Direct gap: theory against experiment

rhombohedral Bi2Te3
- measured: 0.18 eV (smallest direct gap)
- calculated, PBEsol: 0.26 eV
- calculated, GW (G0W0 from r2SCAN): 0.88 eV
- calculated, PBE0: 1.71 eV

TlCl (Pm-3m)
- measured: 3.41 eV (smallest direct gap, CsCl structure, 4.2 K, X6+ to X6-)
- measured: 3.42 eV (smallest direct gap)
- calculated, PBE0: 3.58 eV
- calculated, HSE06: 2.73 eV
- calculated, LDA: 1.56 eV

rock-salt SrSe (Fm-3m)
- measured: 4.47 eV (smallest direct gap, NaCl type, single crystal, 2 K, direct gap at X point)
- calculated, PBEsol: 2.63 eV
- calculated, GW (G0W0 from PBE): 4.17 eV
- calculated, mBJ: 3.59 eV

3C-SiC (F-43m)
- measured: 5.8 eV (smallest direct gap, 3C, X5v-X1c critical point transition, assigned with band calculation, reflectivity)
- measured: 6.0 eV (smallest direct gap, 3C, 298 K)
- calculated, PBE: 4.53 eV
- calculated, GW (G0W0 from r2SCAN): 5.87 eV
- calculated, LDA: 4.53 eV